| Formula | Space group | Method | Remark | Result |
|---|---|---|---|---|
| C$_{10}$H$_{21}$ClCuN$_{3}$Si | P$\bar{1}$ | r2SCAN+rVV10 | - | distance to the next valence band 0.01 eV |
| Mg2Pd2Ga3 | C2/m | r²SCAN | - | interband ε2 (3 eV) 11; interband ε2 (5 eV) 5.5 |
| KVHSe$_{2}$O$_{7}$ | P2$_{1}$/m | r2SCAN+U | - | mean electron effective mass 6.00 m_e |
| GaSbS3 | Pnma | r2SCAN+rVV10 | - | energy above hull 33 meV/atom; cohesive energy 3.55 eV/atom; density 4.20 g/cm³; formation energy with spin-orbit coupling -0.529 eV/atom |
| TiVP$_{2}$ | P$\bar{3}$m1 | r²SCAN | metallic, and in good metals electrons carry most of the heat | bulk over shear modulus 1.40; longitudinal sound speed 7.46 km/s; transverse sound speed 4.51 km/s; mean sound speed 4.98 km/s; Debye temperature 600 K; minimum lattice thermal conductivity 1.5 W/(m K) |
| Mg2Zr2Rh3 | R-3m | r²SCAN | metallic, and in good metals electrons carry most of the heat | bulk over shear modulus 2.52; longitudinal sound speed 4.95 km/s; transverse sound speed 2.52 km/s; mean sound speed 2.82 km/s; Debye temperature 319 K; minimum lattice thermal conductivity 0.80 W/(m K) |
| BaPdGaSn | R3m | r²SCAN | - | electrons per atom (filled shells, Ba 5p) 6.0; band centre from the Fermi level (filled shells, Ba 5p) -13.76 eV; electrons per atom (filled shells, Pd 4d) 9.4; band centre from the Fermi level (filled shells, Pd 4d) -3.10 eV; electrons per atom (filled shells, Ga 4s) 1.4; band centre from the Fermi level (filled shells, Ga 4s) -5.89 eV |
| DyPSe4 | P-1 | HSE06 | 4f levels left out | calculated band gap 1.97 eV |
| Y$_{3}$CTe$_{2}$ | C2/c | r2SCAN+rVV10 | - | width of hyperbolic range 0.25 eV; mean interband ε2 from 800 to 2500 nm 2.6 |
| Ti$_{2}$Cu | I4/mmm | r²SCAN | - | elastic constant (C11) 214 GPa; elastic constant (C12) 74.6 GPa; elastic constant (C13) 114 GPa; elastic constant (C33) 174 GPa; elastic constant (C44) 90.8 GPa; elastic constant (C66) 47.7 GPa |
| LaFeBN | P4/nmm | r²SCAN | - | absorption of a small sphere in water (400 to 700 nm) 19 μm²/μm³; absorption of a small sphere in water (700 to 1350 nm) 8.3 μm²/μm³ |
| monoclinic Li$_{2}$Fe(SO$_{4}$)$_{2}$ | - | r2SCAN+U | - | bulk modulus 49 GPa |
| Mg$_{3}$VBr$_{8}$ | R$\bar{3}$m | r2SCAN+U+rVV10 | - | net magnetic moment 0.00 μB/atom |
| Nb$_{3}$Te$_{2}$ | P2$_{1}$/m | r²SCAN | - | states at the Fermi level per eV per atom of its element (Nb 4d) 0.75; states at the Fermi level per eV per atom of its element (Te 5s) 0.008; states at the Fermi level per eV per atom of its element (Te 5p) 0.14 |
| Mg2RhIr | Cm | r²SCAN | - | nearest neighbours (Rh–Ir) 2.63 Å; nearest neighbours (Mg–Rh) 2.67 Å; nearest neighbours (Mg–Ir) 2.69 Å |
| Y$_{10}$Ge$_{3}$Si$_{3}$ | P$\bar{6}$2m | r²SCAN | - | field gradient Vzz (Ge) 7.89 ×10²¹ V/m²; field gradient's asymmetry (Ge) 0.09; quadrupole coupling size (Ge) 37.4 MHz; highest NQR line (Ge) 6.23 MHz; field gradient Vzz (Si) 2.95 ×10²¹ V/m²; field gradient's asymmetry (Si) 0.03 |